Task: estimate the DFT (r2SCAN) result for the (001) surface of Ag₂CuIn₄ [C2/m, no. 12] (t_film = 5.4 Å).
Answer: density of states within about 0.2 eV of the Fermi level 0.519 states/eV per atom

Task: estimate the HSE12 result for YRh2Zn2 [P4/mbm].
Answer: density of states within about 0.2 eV of the Fermi level 0.215 states/eV per atom

Task: estimate the hybrid DFT (HSE06) result for the (112̄0) surface of Zr₃NbC₂N₂ [R3̄m, no. 166] (t_film = 4.8 Å).
Answer: density of states within about 0.2 eV of the Fermi level 0.261 states/eV per atom

Q: What does DFT (PBEsol) give for a thin (100)-oriented layer of Ti₂Pt (approximately 8 Å thick)?
A: The density of states within about 0.2 eV of the Fermi level is 1.193 states/eV per atom.

Task: estimate the r2SCAN+SOC result for Ta2Rh2In [I4/mmm].
Answer: density of states within about 0.2 eV of the Fermi level 0.688 states/eV per atom

Task: estimate the hybrid DFT (HSE06) result for the (101̄1) surface of Ta₆Ru₇ [R3̄m, no. 166] (t_film = 8.7 Å).
Answer: density of states within about 0.2 eV of the Fermi level 0.563 states/eV per atom

Q: What does DFT (PBEsol) give for the (110) surface of Ir₂NiGe₄ [C2/m, no. 12] (t_film = 10.1 Å)?
A: The density of states within about 0.2 eV of the Fermi level is 0.491 states/eV per atom.

Task: estimate the DFT (LDA) result for a thin (100)-oriented layer of AuIn₈Bi₂ (≈8-Å-thick layer with the outermost In substituted by Sn, indices in the ordered crystal's lattice basis) (remark: doubtful).
Answer: density of states within about 0.2 eV of the Fermi level 0.696 states/eV per atom

Q: What does DFT (r2SCAN) give for a sheet of 1T-TaS2 [P-3m1] (5 layers)?
A: The density of states within about 0.2 eV of the Fermi level is 0.514 states/eV per atom.

Q: What does r2SCAN+SOC give for the (101) surface of HfPdZn₄ [P4/mmm, no. 123] (t_film = 11.5 Å)?
A: The density of states within about 0.2 eV of the Fermi level is 0.502 states/eV per atom.

Task: estimate the HSE12 result for Ni₄ZnAl₃ [P4/mmm, no. 123].
Answer: density of states within about 0.2 eV of the Fermi level 0.280 states/eV per atom

Task: estimate the hybrid DFT (HSE06) result for the (101̄1) surface of hcp aluminum [P6₃/mmc, no. 194] (t_film = 10.9 Å).
Answer: density of states within about 0.2 eV of the Fermi level 0.418 states/eV per atom

Task: estimate the DFT (PBEsol) result for the (100) surface of BaGaSbF [P4/nmm, no. 129] (t_film = 7.2 Å) (remark: doubtful).
Answer: density of states within about 0.2 eV of the Fermi level 0.215 states/eV per atom

Task: estimate the DFT (PBEsol) result for the (112̄0) surface of Ag₄Al₃ [R3m, no. 160] (t_film = 7.3 Å) (remark: doubtful).
Answer: density of states within about 0.2 eV of the Fermi level 0.383 states/eV per atom

Q: What does DFT (PBEsol) give for the (001) surface of TaNb₂ [I4/mmm, no. 139] (t_film = 4.9 Å)?
A: The density of states within about 0.2 eV of the Fermi level is 0.949 states/eV per atom.

Task: estimate the DFT (PBEsol) result for the (101̄0) surface of Y₃Pd₂Zn [P3̄m1, no. 164] (t_film = 12.8 Å).
Answer: density of states within about 0.2 eV of the Fermi level 0.656 states/eV per atom